Simulation summary

Formula	Space group	Case	Functional	Remark	Result
TaPt6Pb	Amm2	+0.5% biaxial strain in the (100) plane	EAM (force field)	doubtful: it relaxed to a cell whose proportions differ from the given one's by over 8%	mean in-plane stress σ_∥ (positive = tensile) 0.263 GPa
ordered In0.5Ga0.5P0.75As0.25	Pm	+1.5% biaxial strain in the (001) plane, other dimensions held	r2SCAN	-	orientationally averaged effective hole mass (harmonic average) 0.155 mₑ; energy relative to the unstrained structure 5.112 meV per atom; mean in-plane stress σ_∥ (positive = tensile) 2.365 GPa
Ge4Sn2S3Te3	P3m1	-	PET-OMAD-S (machine-learned potential)	without LO-TO splitting	highest Γ-point phonon frequency 224 1/cm
Cu2CdSnO4	Imm2	-	SevenNet-0 (machine-learned potential)	not the ground state	lowest Γ-point phonon frequency excluding acoustic modes (imaginary reported as negative) 30.48 1/cm
ordered SrCd0.5Zn0.5OTe	P3m1	-	vdW-DF-cx	-	orientationally averaged effective hole mass (harmonic average) 0.329 mₑ
YVOSe2	C2/m	spins alternating (001) planes	PBEsol	-	net magnetization 0.01 μB/atom
Ca2ZnO3	P-3m1	-	PBEsol+D3(BJ)	-	formation energy -2.71 eV/atom
ordered Zr2Zn0.5Cd0.5	P4/nmm	-	PBEsol	-	density of states within about 0.4 eV of the Fermi energy 0.969 states/eV per atom
Ba2ZnBi2	Ibam	-1.2% uniaxial strain along [010]	PBEsol	-	energy relative to the unstrained structure 1.168 meV per atom; uniaxial normal stress (compression negative) -0.818 GPa
Cr2Pd3Pt5	Pm	spins ferromagnetic	vdW-DF2	doubtful: it includes the strain energy of another functional's geometry	formation energy -0.03 eV/atom
KLiSn4I10	I422	-	optB88-vdW	-	volume 38.8 A^3/atom
InGaAl4P2As4	C2/m	-	HSE06	-	density of states within about 0.4 eV of the Fermi energy 0.302 states/eV per atom